1. In vacancy near the interface of Al2O3 on cation-terminated In0.5Ga0.5As(001), 3.3 Å into the In0.5Ga0.5As from interface 2, the lower cation-terminated (001) face of In0.5Ga0.5As against Al2O3, at a site bonded to 4 As: TASK (remark: one site in one model; the defect moves or rebonds away from this site; includes a wider rearrangement of the stack; not converged with the cell's size; the same calculation in HSE06 missed its lab check) transition level above valence band of In0.5Ga0.5As (+3/-1) 0.04 eV